Computed values

alpha-Al2O3, point defect Au(Al), charge +2, atom: O with 3 Al at 1.88 to 2.01 Å and 1 Au at 1.98 Å, 2.0 Å from the defect; r2SCAN ΔSCF (remark: such values missed their lab check); initial-state part of the O 1s shift (relative to the perfect crystal) 2.30 eV
(101)-oriented α-cristobalite SiO2 with a single-silanol surface concentration of 4.9 × 10¹⁴ cm⁻², O atom (in C2H6GaO3; bonded to 2 O) of the adsorbed product of the step O-GaMe2* + O3 → O-GaMe(CH2-OOOH)* (earlier: GaMe3 binds at O-H and loses Me as CH4), adsorbed at a surface density of 0.61 × 10¹⁴ per cm²; r2SCAN ΔSCF on r2SCAN+rVV10 geometries (remark: not checked against measurements; the product may have lower forms); initial-state part of the O 1s shift (relative to O bonded to 2 O in gaseous O3) -4.67 eV
amorphous HfO2 bearing 6.7 OH groups per square nanometer, O atom (bonded to H and O; accepting an H bond from O, donating an H bond to O) of intact adsorbed H2O2, adsorbed at a surface density of 0.84 × 10¹⁴ per cm²; r2SCAN ΔSCF on r2SCAN+rVV10 geometries (remark: not checked against measurements; one small patch, and a learned potential made the glass); initial-state part of the O 1s shift (relative to O bonded to H and O in gaseous H2O2) -0.50 eV